DFT results

compound & symmetry & method & result \\
\hline
Sr2LaMg9 & R-3m & r2SCAN & interband imaginary permittivity ε″ at 3 eV 8.0; interband imaginary permittivity ε″ at 5 eV 2.2 \\
Ga$_3$Zn$_2$Cu$_4$ & C2/m, monoclinic & r2SCAN & interband imaginary permittivity ε″ at 0.5 eV 99; interband imaginary permittivity ε″ at 0.75 eV 55; interband imaginary permittivity ε″ at 1 eV 31; interband imaginary permittivity ε″ at 1.25 eV 23; interband imaginary permittivity ε″ at 1.5 eV 19; interband imaginary permittivity ε″ at 2 eV 18 \\
InAuTi$_2$ & P4/mmm, tetragonal & r2SCAN & interband imaginary permittivity ε″ at 0.5 eV 36; interband imaginary permittivity ε″ at 0.75 eV 31; interband imaginary permittivity ε″ at 1 eV 23; interband imaginary permittivity ε″ at 1.25 eV 21; interband imaginary permittivity ε″ at 1.5 eV 18; interband imaginary permittivity ε″ at 2 eV 14 \\
Ni5RhZn6 & Cmmm & r2SCAN & interband imaginary permittivity ε″ at 3 eV 7.1; interband imaginary permittivity ε″ at 5 eV 8.7 \\